First-principles data

| Compound | System | Functional | Remark | Result |
|---|---|---|---|---|
| CH$_3$OH(ads) → CH$_2$OH(ads) + H(ads) on Ir(211) at a CH$_2$CHCH$_2$ precoverage of 1.8 nm⁻² | surface cell area 1.09 nm² | harmonic transition-state theory on optB88-vdW//rev-vdW-DF2 | the same calculation in rev-vdW-DF2 missed its lab check on clean surfaces' barriers; any barrier to entering the layer is left out | log10 of the reaction probability per collision from the gas (300 °C, if the layer doesn't block it) -1.8 |
| the reaction Ru(hfac)2(CO)2* → Ru(hfac)2(CO)* + CO* on Ru(0001) precovered with 5.0 O per nm² | 1.59 nm² cell, hfac: hexafluoroacetylacetonate | harmonic transition-state theory on rev-vdW-DF2 | this method missed its lab check on clean surfaces' barriers; any barrier to entering the layer is left out; may be too fast, as any rise to the separated fragments isn't counted | log10 of the reaction probability per collision from the gas (300 °C, if the layer doesn't block it) 0.0 |
| reaction Ni(CH2CHCH2)(Cp)* → Ni(CH2CHCH)(Cp)* + H* on Ni/Si-terminated NiSi(111) precovered with 5.2 Cl per nm² | surface cell area 1.16 nm² | harmonic transition-state theory on optB88-vdW//rev-vdW-DF2 | the same calculation in rev-vdW-DF2 missed its lab check on clean surfaces' barriers; the layer rearranges into a higher form than its reference, and a lower one may exist; the search may have missed a lower arrangement of the layer; the barrier may be too low, as DFT didn't follow the whole path; any barrier to entering the layer is left out; may be too fast, as any rise to the separated fragments isn't counted | log10 of the reaction probability per collision from the gas (300 °C, if the layer doesn't block it) -3.8 |
| reaction AlH(CH3)2* → Al(CH3)2* + H* on Al-terminated γ-TiAl(110) precovered with 8.8 Cl per nm² | surface cell area 1.37 nm² | harmonic transition-state theory on r2SCAN+rVV10//rev-vdW-DF2 | the same calculation in rev-vdW-DF2 missed its lab check on clean surfaces' barriers; the layer has a lower arrangement that the search missed; the surface itself rearranges; counts from the reactant's rearranged layer; the top may be too high, as its layer is in a higher form than the reactant's; the search may have missed a lower arrangement of the layer; may include a further rebuilding of the surface; the layer is metastable; any barrier to entering the layer is left out; the slab's lower magnetic state isn't used | log10 of the reaction probability per collision from the gas (300 °C, if the layer doesn't block it) 0.0 |
| reaction Sc(Me-amd)Cp2* → Sc(cyclo[CCHCHCHCH])(Me-amd)(Cp)* + H* on Al/Sc-terminated Al3Sc(111) precovered with 3.4 C2H5 per nm² | 2.03 nm² cell, Me-amd: N,N'-dimethylacetamidinate | harmonic transition-state theory on RPBE//rev-vdW-DF2 | may be too fast, as any rise to the separated fragments isn't counted | log10 of the reaction probability per collision from the gas (300 °C, if the layer doesn't block it) -27.9 |
| reaction Mo(CO)6* → Mo(CO)5* + CO* on Mo/Si-terminated tetragonal MoSi2(110) | - | harmonic transition-state theory on RPBE//rev-vdW-DF2 | DFT didn't follow the whole path; the saddle is mainly another motion than the bond's breaking | log10 of the reaction probability per collision from the gas (300 °C) -14.1 |
| reaction Rh(cod)(Cp)* → Rh(cyclo[CH2CH2CHCHCH2CHCHCH])(Cp)* + H* on Rh(111) precovered with 7.6 CO per nm² | 1.57 nm² cell, cod: 1,5-cyclooctadiene | harmonic transition-state theory on RPBE//rev-vdW-DF2 | the barrier may be too high, as the path starts above the reactants' lowest state; any barrier to entering the layer is left out; may be too fast, as any rise to the separated fragments isn't counted | log10 of the reaction probability per collision from the gas (300 °C, if the layer doesn't block it) -11.7 |
| the reaction MoH2Cp2* → MoH2(Cp)* + (Cp)* on Mo(321) precovered with 10.8 H per nm² | 1.67 nm² cell | harmonic transition-state theory on r2SCAN+rVV10//rev-vdW-DF2 | the same calculation in rev-vdW-DF2 missed its lab check on clean surfaces' barriers; may be too fast, as any rise to the separated fragments isn't counted | log10 of the reaction probability per collision from the gas (300 °C, if the layer doesn't block it) 0.0 |